First-principles data

Within DFT (PBEsol), the band of the Hf-N stretch of N bonded to two C and Hf (mixed with the N-C stretch of CH3 bonded to N; one mode per cell) at the reacting site before the step (O)2Hf(NEtMe)2* + H2O → (O)2Hf(NEtMe)(OH)* + HNEtMe (earlier: Hf(NEtMe)4 binds at O-H and loses NEtMe as HNEtMe, then the grafted group loses NEtMe as HNEtMe to another O-H) on amorphous SiO2 with 4.1 OH per nm² (1.5 nm² cell) (remark: not checked against measurements; one small patch, and a learned potential made the glass) is found to have an infrared intensity (per cell, field normal to the surface) of 12 km/mol.